First-principles data

Sr3Mg2Ag7 (space group R-3m)
functional: r2SCAN
remark: metallic, and in good metals electrons carry most of the heat
Pugh ratio (K/G): 3.10
longitudinal sound velocity v$_L$: 3.41 km/s
shear sound velocity: 1.62 km/s
average sound velocity: 1.82 km/s
θ$_{Debye}$: 190 K
κ$_{min}$: 0.45 W/mK

Ra3Y4O9 (space group R32)
functional: HSE06
theoretical VBM–CBM gap: 4.38 eV